Calculated properties

SiC [P63mc], recoiling Si atom, 4H polytype, on one of the polytype's inequivalent sites, bonded to 4 C, 192-atom cell at 0 K, kicked along [0.83 -1 0.17 -0.06], 51° from pointing at a bonded neighbour, on a line that passes 0.6 Å from the C atom 3.6 Å ahead, one trajectory after a recoil of 51.4 eV | r2SCAN (remark: not checked against measurements) | energy stored in the relaxed damage 10.58 eV
Si₃N₄, lattice Si atom given an initial recoil energy, β-Si3N4 structure, bonded to 4 N, 182-atom cell at 0 K, kicked about 3° off the line of one of its bonds, away from that neighbour, 68° from pointing at a bonded neighbour, 87° from the c axis, on a line that passes 1.4 Å from the N atom 4.8 Å ahead, one trajectory after a recoil of 39.1 eV | HSE06 on r²SCAN geometries (remark: not checked against measurements) | energy stored in the relaxed damage 17.64 eV